Q: What does r²SCAN+rVV10 give for the etch step (*NH)2(*O)Si(OH) + HF(g) + NH3(g) → (*NH)2SiF(OH) + *OH + NH3(g) (HF breaking the Si-O back bond, with NH3 as the proton's relay) on amorphous Si2N2O with 1.7 NH2, 3.4 OH and 3.4 NH per nm² (at the Si that starts bonded to O at 1.62, O at 1.66, N at 1.70 and N at 1.73 Å, whose 1.66 Å bond breaks, 1.18 nm² cell) (remark: this method missed its lab check on barriers; a higher saddle may lie on the way; its edge-sharing tetrahedra may be unusually reactive; one patch of a glass that a learned potential made; one site of one small amorphous model; the surface is metastable, as it has a lower form)?
A: The E(TS) − E(separated reactants) is -0.47 eV and the ΔE‡_rev (adsorbed products → TS) is 0.99 eV.

Q: What does r²SCAN give for an O atom (bonded to 3 In; 2.54 Å from the defect) at interstitial H (charge -1; as a hydroxyl; nearest metals In at 2.7 Å, In at 2.8 Å, In at 2.8 Å, In at 3.0 Å and In at 3.0 Å) in amorphous In-Ga-Zn oxide (In:Ga:Zn = 10:1:1) (remark: not checked against measurements; a learned potential made the glass; metals trap two of the electrons, and in HSE06 such forms are almost never as stable as charge +1; includes a lasting rearrangement of the glass; without the cell's charged background, about 0.2 eV higher per unit of positive charge; with the core hole its sign may differ)?
A: The initial-state oxygen 1s core-electron binding energy minus its mean value in the film without defects is -0.63 eV and the initial-state contribution to the O 1s binding energy shift, referenced to the same atom with no defect present is -0.05 eV.

Q: What does HISS give for Ga_As near the interface of pseudomorphic In$_{0.5}$Ga$_{0.5}$As on InP(001) (in the In$_{0.5}$Ga$_{0.5}$As, 6.7 Å away from interface 1, site bonded to 2 gallium and 2 indium atoms) (remark: one site in one model; one charge is only metastable; the same calculation in HSE06 missed its lab check)?
A: The thermodynamic charge-state transition energy (-1/-2) from the valence band top of In$_{0.5}$Ga$_{0.5}$As is 0.92 eV.

Q: What does r²SCAN give for H_i near the a-HfO$_2$/a-In$_2$O$_3$ interface (z = 4.9 Å into a-In$_2$O$_3$ (z = 0 at interface 1), nearest bonded atoms 1 O at q = +1 and 1 In at q = -1) (remark: one site in one model; shallow levels aren't counted)?
A: The stable charge state q for any E$_F$ in the a-In$_2$O$_3$ gap is 1 e.

Task: estimate the r²SCAN+rVV10 result for the reaction P-O + CH3OH → P-OCH3 + H-O of one molecule with one P-O bond in phosphosilicate glass with one P to eight Si (modelled as Si32P4O74) (at one 1.58 Å bond picked as typical, with the attacked P bonded to 4 O, and the leaving O to 2 P at an angle of 132° to the bond) (remark: the glass is a bond-switching model).
Answer: zero-point contribution to the precursor-state energy (referenced to the gas-phase molecule and pristine glass) 0.11 eV and ZPE correction to the reaction energy (from the gas-phase molecule and pristine glass) 0.09 eV

Q: What does HSE06 ΔSCF on r²SCAN+rVV10 geometries give for a C atom (in C3H9Si; bonded to 3 H and Si; C-Si 1.86 Å; one of 2 alike) of the adsorbed product of the step SiMe3(NMe2) → SiMe3* + NMe2* on clean rutile TiO$_2$(110) (surface coverage 0.87 nm⁻²) (remark: not checked against measurements; the product may have lower forms)?
A: The E$_B$(C 1s) − E$_B$(C 1s of C bonded to 3 H and one Si in SiMe3(NMe2) gas) is -0.13 eV.

Task: estimate the LAK on r²SCAN geometries result for an O atom (bonded to 1 Ga and 2 Zn; 3.09 Å from the defect) at interstitial H (charge -1; as a hydroxyl; nearest metals Zn at 2.4 Å, Zn at 2.5 Å, Ga at 2.6 Å, Zn at 2.7 Å and Ga at 3.2 Å) in amorphous Ga-Zn oxide (Ga:Zn = 1:2) (remark: such values missed their lab check; a learned potential made the glass; the structure isn't a minimum in HSE06; metals trap two of the electrons, and in HSE06 such forms are almost never as stable as charge +1; includes a lasting rearrangement of the glass).
Answer: nuclear quadrupole coupling constant C_Q of ¹⁷O 3.00 MHz

Task: estimate the r²SCAN+rVV10 result for HfO$_2$ (polar orthorhombic, Pca2_1) co-doped with La on 12.5% and Si on 6.25% of cation sites, with charge-compensating vacancies on 3.12% of the O sublattice (fully relaxed Hf$_{26}$La$_4$Si$_2$O$_{62}$ supercell, one special quasi-random structure).
Answer: mean static k value at fixed strain 23.8, low-frequency dielectric constant along [100], the long axis, at constant strain 22.0, κ along b (static, fixed strain) 25.3 and ε$_{cc}$(0) at fixed strain, c being the polar axis 24.3

Task: estimate the HSE06 on r²SCAN geometries result for an O atom (bonded to 4 In; 3.48 Å from the defect) at interstitial H (charge +1; as a hydroxyl; nearest metals Ga at 2.2 Å, In at 2.6 Å, In at 3.0 Å, Ga at 3.1 Å and In at 3.2 Å) in a-InGaO (In:Ga = 3:1) (remark: such values missed their lab check; a learned potential made the glass).
Answer: nuclear quadrupole coupling constant C_Q of ¹⁷O -2.20 MHz

Q: What does r²SCAN+rVV10 give for adsorbed H$_2$O$_2$ on bare Ta(110) (coverage 0.81 per nm², reacted: split into 2 × OH (on Ta), 1 O-O bond opened)?
A: The q$_{Bader}$(adsorbate), summed over its original atoms is -1.46 e and the Δφ upon adsorption is -0.75 eV.

Task: estimate the PBEsol at r²SCAN's lattice result for a defect pair of magnesium on the silicon site and titanium on the silicon site in 4H-carborundum (P6$_3$mc) (4H polytype, charge -1, C1 symmetry, local vibrational mode: the highest of 4, mostly of atoms other than the defect's Mg, in a phonon gap) (remark: its lab check passed, but had no case like this).
Answer: ν$_{harm}$ 687 1/cm

Task: estimate the LAK on r²SCAN geometries result for a Ga atom (bonded to 5 O; 3.75 Å from the defect) at an O vacancy holding one H (charge -1; as H on metal; the missing O was bonded to 3 Ga; nearest metals Ga at 2.0 Å, Ga at 2.0 Å, Ga at 2.6 Å, Ga at 2.7 Å and Ga at 3.0 Å) in glassy Ga$_2$O$_3$ (remark: such values missed their lab check; a learned potential made the glass; metals trap two of the electrons).
Answer: nuclear quadrupole coupling constant C_Q of ⁷¹Ga 20.4 MHz

Task: estimate the r²SCAN result for a defect pair of hafnium on the indium site and nitrogen on the oxygen site in bixbyite diindium trioxide (Ia$\bar{3}$) (minimum-energy configuration at every charge state) (remark: the pair may not be bound; not checked against measurements).
Answer: ε(+/0) − E$_v$ 0.82 eV, pressure coefficient of ε(+1/0) − E$_V$ -6 meV/GPa and linear pressure coefficient of E$_{CBM}$ − ε(+1/0) 40 meV/GPa

Q: What does r²SCAN + one-dimensional multiphonon theory with HSE06 coupling give for a gallium-on-phosphorus antisite defect in zinc-blende gallium monophosphide (spin state with total moment 2 μB for defect charge 0 and 1 μB for defect charge -1) (remark: the spin is unsure; from an extrapolated curve; other routes probably dominate; such values missed their lab check badly, and real capture can be far faster)?
A: The hole capture cross section by direct multiphonon emission at 300 K for the defect in charge state -1 is 1.4e-16 cm².

Q: What does harmonic transition-state theory on optB88-vdW//rev-vdW-DF2 give for the reaction Pt(CH3C(O)CHC(CH2)O)(acac)* → Pt(acac)* + CH3C(O)CHC(CH2)O* on Si-terminated PtSi(011) (axes b < a < c) (acac: acetylacetonate) (remark: the same calculation in rev-vdW-DF2 missed its lab check on barriers)?
A: The log10 of the forward rate constant in s⁻¹ at 200 °C is 9.5, the log10 of the forward rate constant in s⁻¹ at 300 °C is 10.2, the log10 of the forward rate constant in s⁻¹ at 400 °C is 10.6 and the log10 of the reverse reaction rate per site in s⁻¹ at unit coverages and 300 °C is 1.3.

Task: estimate the PBEsol ΔSCF on r²SCAN+rVV10 geometries result for an N atom (bonded to 2 C and Si, and to Pt of the surface) of intact adsorbed SiMe3(NMe2) on bare Pt(111) (coverage 0.94 per nm²) (remark: its lab check passed, but had no case like this).
Answer: N 1s binding energy (referenced to the Fermi level, calibrated to one measured line) 399.01 eV